Simulation summary

intermediate of the GeH2F-SiH3 + F⁻ reaction (Ge–Si cleavage, aqueous, SiGe cluster model), 3 further explicit waters, etchant at 1 mol/L, direct path with no adduct; at this point: with the bond broken and a new group on the center by ωB97M-V/SMD//B3LYP-D4 → net atomic charge of the germanium centre from intrinsic atomic orbitals 1.26 e, IAO partial charge of the leaving silicon atom -0.27 e, WBI of the newly formed Ge–O bond 0.36
second intermediate in the aqueous cleavage of the Ge-Ge bond of GeH2(OH)-GeH3 (a cluster model of germanium) by OH⁻ with N(CH3)4⁺, 3 further explicit waters, etchant at 1 mol/L, its parts already together, associative path; at this point: with the bond broken and a new group on the center by ωB97M-V/SMD//B3LYP-D4 → net atomic charge of the germanium centre from intrinsic atomic orbitals 1.16 e, IAO partial charge of the leaving germanium atom -0.41 e
the second intermediate in the aqueous cleavage of the Ge-Si bond of Ge(SiH3)(OH)2-SiH3 (a cluster model of SiGe) by water, 4 further explicit waters, in pure water, associative path; at this point: with the bond broken and a new group on the center by ωB97M-V/SMD//B3LYP-D4 → net atomic charge of the germanium centre from intrinsic atomic orbitals 1.31 e, IAO partial charge of the leaving silicon atom -0.25 e
third transition state for cleavage of the Ge–Si bond in the SiGe cluster model Ge(SiH3)(OH)F-SiH3 by OH⁻ in aqueous solution, 3 further explicit waters, etchant at 1 mol/L, associative path; at this point: H transfer by ωB97M-V/SMD//B3LYP-D4 → net atomic charge of the germanium centre from intrinsic atomic orbitals 1.32 e, IAO partial charge of the leaving silicon atom -0.04 e